First-principles data

PBEsol gives substitutional Mg on the Cu site (Mg_Cu) in cubic Pt7Cu in Fm-3m (1 out of 4) (remark: doubtful) a substitution energy E_sub of -2.13 eV. HSE06 predicts that Te substituting for Ag (site 1 of 2) in Ag3PSe4 in Pmn21 (1 in 12) has a substitution energy E_sub of 1.55 eV.